* the aqueous equilibrium [Ti(OH)4(H2O)2] + C4H7NO4 ⇌ [Ti(C4H6NO4)(OH)3(H2O)] + 2 H2O, ligand, in any protonation state: L-aspartate: ωB97M-V/SMD//B3LYP-D4 with no outer waters (remark: not checked against measurements, and ωB97M-V/SMD's mean absolute error on binding constants is 8.1 log units) log K at 25 °C 7.3, Δ_rG⦵(25 °C) -41.6 kJ/mol
* bare Ru(10-10), reaction aniline → C6H6N* + H* (by C-H scission), 0.92 nm² cell: RPBE//r2SCAN+rVV10 (remark: not checked against measurements; its electronic state is in doubt; r2SCAN+rVV10's magnetism here may be an artefact) final-state energy with products adsorbed, relative to reactants at infinite separation -1.10 eV
* clean TiN(100), reaction [C6H5N]H* + Mo(NtBu)2(NMe2)2 → [C6H5N]Mo(NtBu)2(NMe2)* + HNMe2 (Mo(NtBu)2(NMe2)2 = bis(tert-butylimido)bis(dimethylamido)molybdenum) at a full inhibitor layer of aniline (bound by aniline → C6H6N* + ½ H2; 4.5 per nm²), less one molecule per cell,, in-plane cell area 1.78 nm², pressure of the gas 10 Pa: transition-state theory on r2SCAN+rVV10 (remark: not checked against measurements; an unconfirmed saddle; with estimated vibrations) Arrhenius activation energy of the reaction from the adsorbed state at 250 °C 1.39 eV, log10 of the first-order pre-exponential factor for reaction of the adsorbed species in s⁻¹ at 250 °C 8.6, log10(k/s⁻¹) from the adsorbed state at 250 °C -4.8, log10 of the reactive sticking coefficient at 250 °C -21.5
* gas-phase reaction W(CH3)6 → W(CH3)5 + CH3: a collision-limit estimate on ωB97M(2)//PBE0-D3(BJ) with Lindemann falloff (remark: not checked against measurements) upper-limit log10 k (k in s⁻¹) at 300 °C with 100 Pa of N2 as bath gas 4.8
* a-InGaZnO4 cooled at a rate of 3 × 10¹² K/s, O atom (bonded to 1 In, 1 Ga and 1 Zn; 3.90 Å from the defect) at interstitial H (charge +1; as a hydroxyl; nearest metals Ga at 2.3 Å, Ga at 2.6 Å, In at 2.8 Å, In at 3.1 Å and In at 3.1 Å): r2SCAN (remark: such values missed their lab check; a learned potential made the glass) ¹⁷O QCC (C_Q) 4.55 MHz, η (EFG) 0.50
* atomic H on the Al/Ni-terminated NiAl(110) surface, 1.4 H atoms/nm², most stable site: rev-vdW-DF2 H z-coordinate relative to the top atoms of the clean slab (positive towards vacuum) 0.80 Å, r(H–nearest Ni) 1.69 Å, r(H–nearest Al) 2.01 Å, Bader charge on H -0.40 e
* amorphous In-Ga-Zn oxide (In:Ga:Zn = 1:3:2), Ga atom (bonded to 5 O; 3.84 Å from the defect) at an O vacancy holding one H (charge -1; as H on metal; the missing O was bonded to 1 In, 1 Ga and 2 Zn; nearest metals Zn at 1.4 Å, Ga at 1.6 Å, Zn at 2.3 Å, In at 2.4 Å and Ga at 3.4 Å): r2SCAN (remark: not checked against measurements; a learned potential made the glass; it may ionize in a larger cell; metals trap two of the electrons, and in HSE06 such forms are almost never as stable as charge +1; without the cell's charged background, about 0.2 eV higher per unit of positive charge; with the core hole its sign may differ) Ga 1s binding energy shift in the initial-state approximation, relative to the Ga mean in the pristine film 0.16 eV, initial-state Ga 1s core-level binding energy shift relative to the same atom in the defect-free structure -0.01 eV
* gaseous Pd(EtCp)2: PBE0-D3(BJ) (remark: a ground state's spin is unsure) shortest Pd-C distance, centre to ligand 2.352 Å, longest Pd-C bond length, centre to ligand 2.390 Å, q(Pd) of the central atom, IAO 0.82 e, Q_Bader of the central Pd 0.50 e